[DFT-PBEsol] Si2GeSn (P3m1): average volume per atom = 23.8 Å^3/atom
[SevenNet-0+D3(BJ) (machine-learned potential)] monoclinic Bi2OTe2 (C2/m): ΔH_f = -0.52 eV atom⁻¹
[rev-vdW-DF2] orthorhombic HfPt3Zr4N2 (Fmmm): density of electronic states g(E) within roughly 0.2 eV on either side of the Fermi level = 0.835 states/eV per atom
[HSE03] rhombohedral CsLi2BiBr6 (R-3), -1% biaxial strain in the (10-10) plane: calculated electronic band gap = 4.03 eV
[DFT-HSE06] CrRh4 (I4/mmm): lowest optical phonon frequency at Γ (imaginary shown as negative) = 104.7 1/cm
[DFT-r2SCAN] cubic MgYPd2 (Fm-3m), on the lattice of MgYAu2: density of electronic states g(E) within roughly 0.2 eV on either side of the Fermi level = 0.491 states/eV per atom, mean Fermi velocity ⟨v_F⟩ = 7.295 10⁵ m/s
[vdW-DF-cx] orthorhombic W3S8O (Cmmm), at 8 GPa: average volume per atom = 24.0 Å^3/atom
[MACE-MPA-0 (machine-learned potential)] PbCdS2 (Pmn21), at 1 GPa: average volume per atom = 24.1 Å^3/atom
[MACE-MPA-0 (machine-learned potential)] monoclinic CsK2TlCl4 (P2/m), +0.8% biaxial strain in the (001) plane: average volume per atom = 36.2 Å^3/atom
[MACE-MPA-0 (machine-learned potential)] Cu2CdSnSe3S (Cm): G_VRH = 18.32 GPa, VRH Young's modulus = 49.22 GPa, max. Γ phonon freq. (computed cell) = 283.0 1/cm, enthalpy of mixing ΔH_mix from the I-42m end members Cu2CdSnSe4 and Cu2CdSnS4 = -0.184 meV atom⁻¹, Poisson's ratio (Hill) = 0.343, polycrystalline longitudinal sound velocity = 3.794 km s⁻¹
[PET-OMAD-S+D3(BJ) (machine-learned potential)] monoclinic magnesium metasilicate (MgSiO3) (C2/m), +0.8% biaxial strain in the (001) plane: lattice thermal conductivity (κ_xx + κ_yy + κ_zz)/3 at 300 K = 27.30 W/mK, average κ_L at 300 K (isotopically pure) = 27.91 W/mK; vs expt.: unstrained MgSiO3 (enstatite, Pbca): thermal conductivity = 4.5 W/(m K) (298 K, average of literature measurements, mostly 20-35 C)
[DFT-r2SCAN] orthorhombic molybdenum phosphide (MoP) (Cmcm), on the lattice of CrP: density of electronic states g(E) within roughly 0.2 eV on either side of the Fermi level = 0.433 states/eV per atom, mean Fermi velocity ⟨v_F⟩ = 6.287 10⁵ m/s
[DFT-r2SCAN] rhombohedral In3Ga4P7 (R3m): electron effective mass m* = 0.11 m0
[HISS] WFe4 (I4/mmm) (remark: doubtful: it relaxed to a cell whose proportions differ from the given one's by over 8%): average volume per atom = 13.5 Å^3/atom
[DFT-r2SCAN] cubic MnAu2Ga (Fm-3m), +2.4% uniaxial strain along [110], other dimensions held: total magnetic moment per atom = 1.05 Bohr magnetons per atom
[DFT (LDA)] WSSe (P-3m1), -0.8% biaxial strain in the (0001) plane: average volume per atom = 18.2 Å^3/atom